Compound & Symmetry & System & Theory & Remark & Result \\
\hline
ordered Ta$_{1.75}$Nb$_{0.25}$N & No. 156 & - & HISS & - & D(E) averaged from about 0.4 eV below to about 0.4 eV above E$_{F}$ 0.341 states/eV per atom \\
Ba$_{8}$Pt$_{3}$Pd$_{2}$ & No. 12 & neutral $\mathrm{Va_{Pd}}$, 26-atom cell, from the pure elements & r²SCAN & - & formation energy 0.72 eV \\
BeZnSe2 & Cm & neutral Be vacancy (site 2 of 2), 32-atom cell, from the pure elements & GGA-PBEsol & doubtful & formation energy 3.40 eV \\
TiO$_{2}$(B) & - & $\mathrm{P_{O}}$ (site 2 of 4), 1 in 24 & r2SCAN+D3(BJ)-ATM & - & total spin magnetic moment of the cell 1 μ_B; largest local magnetic moment (spin contribution) 0.374 μ_B \\
Sr$_{4}$Mg$_{3}$Ag & No. 123 & (110) facet, 11.4 Å film & GGA-PBEsol & - & surface energy 0.55 J/m² \\
ZrCoC & No. 189 & (10$\bar{1}$0) facet, 15.4 Å film & HSE12s & - & calculated energy gap 0.00 eV \\
W2MoSe2S2Te2 & Cm & - & LDA & doubtful: it includes the strain energy of another functional's geometry & E$_{form}$ -0.60 eV atom⁻¹ \\
PtSeTe & No. 156 & neutral $\mathrm{Va_{Te}}$ (site 4 of 4), 36-atom cell & rVV10 & - & D(E) averaged from about 0.4 eV below to about 0.4 eV above E$_{F}$ 0.395 states/eV per atom \\
BaVS$_{3}$ & No. 36 & (110) facet, 5.7 Å film & HSE & doubtful & E$_{vac}$ − E$_{CBM}$ 3.65 eV \\
LaRhSn$_{2}$ & No. 12 & $\mathrm{Sr_{La}}$ (14-fold site), 1 in 8 & HSE & - & ΔE$_{sub}$ 0.93 eV \\
Nb6Cu7 & R-3m & - & HSE & - & D(E) averaged from about 0.4 eV below to about 0.4 eV above E$_{F}$ 0.804 states/eV per atom \\
Cu$_{2}$C$_{3}$S$_{3}$ & No. 2 & $\mathrm{Pt_{S}}$ (site 2 of 3), 1 in 12 & r²SCAN & - & D(E) averaged from about 0.4 eV below to about 0.4 eV above E$_{F}$ 0.239 states/eV per atom \\
In$_{3}$Ga$_{3}$As$_{5}$Sb & No. 25 & - & r²SCAN & - & calculated gap between the highest occupied and lowest unoccupied levels 0.055 eV \\
Pd$_{3}$TlH & No. 221 & neutral $\mathrm{Va_{H}}$, 40-atom cell & GGA-PBEsol & - & D(E) averaged from about 0.4 eV below to about 0.4 eV above E$_{F}$ 0.316 states/eV per atom \\
SrCuO2 & - & (100) film, about 9 Å thick, with Ni for the outermost Cu & GGA-PBEsol & - & calculated energy gap 0.00 eV \\
ordered Sr$_{0.5}$Ca$_{0.5}$Mg$_{4}$Ge$_{3}$ & No. 139 & - & r²SCAN & - & volume per atom 22.2 Å³ per atom \\
Ba2LaRuO6 & R-3 & neutral O vacancy, 30-atom cell & HSE & not the ground state & calculated gap between the highest occupied and lowest unoccupied levels 0.269 eV; total spin magnetic moment of the cell 7 μ_B; largest local magnetic moment (spin contribution) 1.853 μ_B \\
tetragonal KNbO$_{3}$ & - & $\mathrm{Ca_{K}}$, 25% Ca & HLE17 & doubtful: the moment doesn't fit the electron count, so bands are partly filled on this k-mesh & calculated largest eigenvalue gap in the neighborhood of the Fermi level 1.878 eV; calculated gap between the highest occupied and lowest unoccupied levels 0.000 eV \\
Sc$_{2}$AsPO$_{8}$ & No. 38 & - & r²SCAN & doubtful & m$_{h}$* (harmonic average over directions) 3.706 mₑ \\
ordered Cs$_{0.5}$Rb$_{0.5}$InO & No. 1 & - & HSE & - & cell parameter a 14.14 Å; b lattice parameter 3.603 Å; unit cell dimension c 6.625 Å; mass density 4.903 g/cm^3; avg. NN distance r$_{NN}$ 2.464 Å; Rb–neighbour distance averaged over the 3 closest atoms 3.045 Å \\
Hf$_{3}$Mn$_{2}$Pd & No. 123 & (110) facet, 9.0 Å film & BEEF-vdW & doubtful: it includes the strain energy of another functional's geometry & surface energy 2.38 J/m² \\
Cs2AuCuSe2 & C2/m & (010) surface, 10.8 Å film & PET-OMAD-S (machine-learned potential) & - & surface energy 0.22 J/m² \\
Bi2Te3-type In$_{2}$Te$_{3}$ & No. 166 & $\mathrm{Ca_{In}}$, 1 in 14 & rVV10 & - & D(E) averaged from about 0.4 eV below to about 0.4 eV above E$_{F}$ 0.440 states/eV per atom \\
K$_{2}$PbSnAs$_{2}$ & No. 156 & (11$\bar{2}$0) facet, 6.3 Å film & BLYP & - & surface energy 0.23 J/m² \\